Computed values

Compound; System; Functional; Remark; Stable charge with the Fermi level at the VBM of monolayer WSe2 [e]; Stable charge with the Fermi level at the CBM of monolayer WSe2 [e]
Se vacancy with added F near the interface of amorphous HfO2 on monolayer WSe2; 1.6 Å from interface 1 in monolayer WSe₂; TASK; "one site in one model; shallow levels aren't counted; includes a wider rearrangement of the stack; its depth differs with its charge"; 1; -1